Calculated properties

formula & symmetry & case & method & theoretical band gap [eV] & expt. \\
\hline
Ca3PN & Pnma, orthorhombic & - & r2SCANh & 2.13 & - \\
SrHgO2 & R-3m & start: HSE06 & GW (G₀W₀@HSE06) & 4.99 & - \\
CdV2O6 & Cm & - & DFT-HSE06 & 3.93 & - \\
PbGeF6 & R-3, rhombohedral & - & DFT-HSE06 & 7.23 & - \\
Cu4TiS4 & I-42m & - & DD-r2SCANH with spin-orbit coupling & 2.26 & - \\
Rb2HgPdCl6 & I4/mmm & - & HSEsol & 2.47 & - \\
CsZnBr3 & Pm-3m & - & DFT-HSE06 & 1.41 & - \\
orthorhombic Bi2Se3 & Pnma, orthorhombic & - & DFT-HSE06 & 1.54 & Bi2Se3 (phase not stated): band gap 0.3 eV (approximate value) \\
SiO2 & Fdd2, orthorhombic & - & r2SCAN0 & 8.89 & SiO2 (phase not stated): band gap 9.0 eV (300 K) \\
Li2Os3B2 & Pbam & - & DFT-PBE & 0.00 & - \\
half-Heusler LiGaSi & - & - & DFT-HSE06 & 0.55 & - \\
K2LaBiTe4 & P2/m, monoclinic & - & HSE06 with spin-orbit coupling & 1.40 & - \\